[DFT-PBEsol] orthorhombic TiHf2NbSi4 (space group Pmmm), +3.6% shear, axes [010] and [001]: mean distance to the nearest neighbour = 2.620 Å, shortest distance from Ti to its first shell of neighbours = 2.578 Å, longest distance from Ti to its first shell of neighbours = 2.578 Å
[DFT-r2SCAN] orthorhombic NaAuCl2 (space group Amm2): density of states within about 0.2 eV of the Fermi level = 0.056 states/eV per atom